NiWO4 (space group P2/c), (001) surface, 4.9 Å film / DFT (PBEsol) (remark: not the ground state) / mean distance to the nearest neighbour 1.799 Å / distance between the film's outermost nuclei 4.220 Å / shortest distance between two atoms 1.779 Å